Simulation summary

- ordered SnS<sub>1.5</sub>Se<sub>0.5</sub>, substitutional Sb on the Se site (SbSe) in a sheet, 1/6 substitution: DFT-r2SCAN total spin moment per cell 1 Bohr magnetons, largest on-site spin moment 0.354 Bohr magnetons
- TaNO in I4<sub>1</sub>md, neutral Ta vacancy (VTa), 30-atom supercell: DFT-r2SCAN total spin moment per cell 3 Bohr magnetons
- BaTiV<sub>2</sub>O<sub>8</sub> in C2/m, neutral vanadium-on-Ti antisite defect, 48-atom supercell: DFT-PBEsol total spin moment per cell 1 Bohr magnetons, largest on-site spin moment 0.653 Bohr magnetons
- Si-I, substitutional Cd (CdSi), 1/54 substitution: DSH (remark: doubtful) total spin moment per cell 2 Bohr magnetons
- BaSrSbI in R3m, Ge substituting for Sb, 1 in 7: DFT-PBEsol total spin moment per cell 1 Bohr magnetons, largest on-site spin moment 0.125 Bohr magnetons
- InAl<sub>2</sub>P<sub>2</sub>As in P6<sub>3</sub>mc, substitutional Ge on the As site (GeAs), 1/8 substitution: DFT-PBEsol (remark: doubtful: the moment doesn't fit the electron count, so bands are partly filled on this k-mesh) total spin moment per cell 0.556 Bohr magnetons, largest on-site spin moment 0.106 Bohr magnetons
- ZrSHCl in R3m, neutral Cl self-interstitial (Cl<sub>i</sub>), 28-atom supercell: r2SCAN+D3(BJ) (remark: doubtful: the moment doesn't fit the electron count, so bands are partly filled on this k-mesh) total spin moment per cell 0.512 Bohr magnetons, largest on-site spin moment 0.102 Bohr magnetons
- NbNiSi<sub>2</sub> in P4/nmm, neutral Si vacancy (VSi) (8-fold site), 32-atom supercell: DFT-HSE06 (remark: doubtful) total spin moment per cell 5.572 Bohr magnetons
- zinc-blende ZnO, substitutional Fe on the Zn site (FeZn), 1/16 substitution: optPBE-vdW (remark: doubtful: the moment doesn't fit the electron count, so bands are partly filled on this k-mesh) total spin moment per cell 4.407 Bohr magnetons, largest on-site spin moment 3.661 Bohr magnetons
- wolframite-type ScTaO<sub>4</sub>, substitutional Re on the Sc site (ReSc), 1/4 substitution: MS0 total spin moment per cell 2.003 Bohr magnetons, largest on-site spin moment 1.649 Bohr magnetons
- RaBiO<sub>2</sub>I in Cmcm, substitutional Se on the I site (SeI), 1/8 substitution: r2SCAN+D4 total spin moment per cell 1 Bohr magnetons, largest on-site spin moment 0.793 Bohr magnetons
- stannite Cu₂ZnGeS₄, Cl replacing S (Cl_S), 5% Cl doping: r2SCAN+rVV10 total spin moment per cell 1 Bohr magnetons, largest on-site spin moment 0.195 Bohr magnetons
- Ca<sub>2</sub>VO<sub>3</sub> in Immm, substitutional N on the O site (N<sub>O</sub>) (site 1 of 2), 1/24 substitution: SOGGA total spin moment per cell 1 Bohr magnetons, largest on-site spin moment 2.356 Bohr magnetons
- Pt<sub>3</sub>In<sub>7</sub> in Im-3m, substitutional Mn on the Pt site (MnPt), 1/12 substitution: DFT-HSE06 (remark: doubtful) total spin moment per cell 4.101 Bohr magnetons
- AlSeI in C2/m, substitutional Bi on the Se site (BiSe), 1/12 substitution: r2SCAN+D4 total spin moment per cell 1 Bohr magnetons, largest on-site spin moment 0.291 Bohr magnetons
- MgVPd<sub>14</sub> in P4/mmm, substitutional Cu on the Pd site (Cu<sub>Pd</sub>) (site 1 of 5), 1/28 substitution: r2SCAN+D3(BJ) (remark: doubtful) total spin moment per cell 2.157 Bohr magnetons
- Al<sub>2</sub>CO in I-42d, neutral H in an interstitial position (H<sub>i</sub>), 32-atom supercell: vdW-DF (remark: doubtful) total spin moment per cell 0.248 Bohr magnetons, largest on-site spin moment 0.017 Bohr magnetons
- ScInGaN<sub>3</sub> in P3m1, neutral Sc vacancy (VSc) (site 1 of 2), 36-atom supercell: DFT-r2SCAN (remark: doubtful: the moment doesn't fit the electron count, so bands are partly filled on this k-mesh) total spin moment per cell 2.866 Bohr magnetons, largest on-site spin moment 0.716 Bohr magnetons
- MgGeO<sub>3</sub> ilmenite, substitutional Pt on the Mg site (PtMg), 1/8 substitution: DFT-r2SCAN total spin moment per cell 1.999 Bohr magnetons, largest on-site spin moment 1.376 Bohr magnetons, median optical transition energy E<sub>med</sub> 11.10 eV
- InVO4 in Cmcm, Pd substituting for V, 1 in 6: DFT-PBEsol total spin moment per cell 1 Bohr magnetons, largest on-site spin moment 0.320 Bohr magnetons
- rock-salt YN in Fm-3m, Pb substituting for Y, 1 in 16: DFT-HSE06 (remark: doubtful) total spin moment per cell 0.500 Bohr magnetons, largest on-site spin moment 0.104 Bohr magnetons
- Ga<sub>2</sub>AlPAs<sub>2</sub> in P3m1, neutral As vacancy (VAs) (site 3 of 4), 48-atom supercell: DFT-HSE06 (remark: doubtful) total spin moment per cell 0.500 Bohr magnetons, largest on-site spin moment 0.039 Bohr magnetons
- MgCd<sub>2</sub>Zn<sub>3</sub>Se<sub>6</sub> in P3m1, neutral Cd vacancy (VCd) (site 2 of 2), 36-atom supercell: PBEsol0 (remark: doubtful) total spin moment per cell 0.500 Bohr magnetons, largest on-site spin moment 0.087 Bohr magnetons
- Bi4Si3O12 in I-43d, Mg substituting for Bi, 1 in 8: DFT-r2SCAN total spin moment per cell 0.998 Bohr magnetons, largest on-site spin moment 0.051 Bohr magnetons